{"formula": "BiCdBaF", "sg": "P4/nmm, No. 129", "xc": "PET-MAD-S 1.6 (machine-learned potential)", "remark": "doubtful: the cell is unstable against strain in DFT", "C44 [GPa]": 19.79, "Poisson's ratio ν_H in the Hill approximation": 0.293, "aggregate compressional wave velocity V_P [km s⁻¹]": 2.814, "transverse elastic wave velocity in the polycrystal [km s⁻¹]": 1.522, "Debye temperature from elastic constants [K]": 168.7}
{"formula": "SrMg2Zn2Ga2", "sg": "R-3m", "xc": "PET-OMat-S (machine-learned potential)", "C44 [GPa]": 28.30, "Poisson's ratio ν_H in the Hill approximation": 0.207, "aggregate compressional wave velocity V_P [km s⁻¹]": 4.402, "transverse elastic wave velocity in the polycrystal [km s⁻¹]": 2.675, "Debye temperature from elastic constants [K]": 315.6}